{"compound": "Ta2PrCsO7(001) slab", "space_group": "P4/mmm, tetragonal", "method": "r2SCAN", "remark": "4f levels left out", "ionization potential (IP) [eV]": 4.21}